First-principles data

Si (Fd-3m) with Zn on 3.12% of the Si sites (1.5×10²¹ cm⁻³) (periodic array of neutral dopants, at the undoped r2SCAN lattice, no spin-orbit coupling) was studied in r²SCAN (remark: not checked against measurements; the band is ill-defined at some k-points), where its unfolded-band spectral weight at kF equals 57 %, its Zn-derived fraction of the band at the Fermi level EF equals 9.2 % and its fraction of the band on the replaced host atom prior to doping, at the Fermi surface equals 3.1 %.
γ-InSe (R3m) with As on 6.25% of the Se sites (1.1×10²¹ cm⁻³) (bulk layered crystal, periodic array of neutral dopants, site beside 3 In (in its layer's lower half, along z), at the undoped r2SCAN+rVV10 lattice, site symmetry 3m, no spin-orbit coupling) was studied in TASK on r²SCAN+rVV10 geometries (remark: not checked against measurements; another form is close in energy, and other methods may prefer it), where its unfolded-band spectral weight at kF equals 58 %, its As-derived fraction of the band at the Fermi level EF equals 22 % and its fraction of the band on the replaced host atom prior to doping, at the Fermi surface equals 4.5 %.